DFT results

| compound | space group | system | theory | remark | result | experiment |
|---|---|---|---|---|---|---|
| Ba<sub>3</sub>P<sub>4</sub> | Fdd2 | (010) surface plane, 13.8 Å thick layer | DFT-r2SCAN | - | surface energy 0.5 J/m² | - |
| Hf<sub>2</sub>CN | P4/mmm | S atom occupying a N lattice site, doped with 12.5% sulfur | DFT-r2SCAN | - | density of states within about 0.4 eV of the Fermi level 0.213 states/eV per atom | - |
| W<sub>4</sub>Mo<sub>3</sub> | I4/mmm | (110) surface plane, 4.4 Å thick layer | PET-OMAD-S (machine-learned potential) | - | surface energy 3.1 J/m² | - |
| AuZnGa | - | thin film exposing the (10-10) face, with a thickness of about 12 Å, orientation given in the ordered crystal's own axes | WC | - | work function 4.7 eV | - |
| tetragonal KHF<sub>2</sub> | - | - | DFT-r2SCAN | - | lattice constant a 5.607 Å; lattice constant c 6.705 Å | a = 5.681, c = 6.824 Å (tetragonal) |
| SnGeTeSe | Cm | - | DFT-r2SCAN | - | hole mass (harmonic mean over directions) 0.295 m_e; energy of mixing from SnGeTe2 and SnGeSe2 in the Cm structure 11.76 meV/atom | - |
| PdNiGeSi | Pmn2<sub>1</sub> | - | MACE-MPA-0 (machine-learned potential) | - | lowest optical phonon at the zone centre (negative if imaginary) 89.30 cm⁻¹ | - |
| trigonal Mg<sub>3</sub>Bi<sub>2</sub> | - | (11-20) surface plane, 9.3 Å thick layer | MACE-MPA-0+D3(BJ) (machine-learned potential) | - | surface energy 0.6 J/m² | - |
| MnBi<sub>2</sub>Se<sub>2</sub>Te<sub>2</sub> | R-3m | - | PBE+D3(BJ) | - | volume 28 Å³ per atom | - |
| TiSiC<sub>2</sub> | P3m1 | In atom occupying a Ti lattice site (site 2 of 3), 1 out of 9 | DFT-PBE | doubtful | net spin moment of the cell 0.002 μB; largest spin moment on one atom 0.000 μB | - |
| GeO<sub>2</sub> | - | thin film exposing the (100) face, ~11 Å thick, outermost O replaced by S | DFT-PBE | doubtful | work function 5.2 eV | - |
| CdZnTe<sub>2</sub> | P3m1 | (11-20) surface plane, 4.4 Å thick layer | DFT (LDA) | - | ionization potential 5.8 eV | - |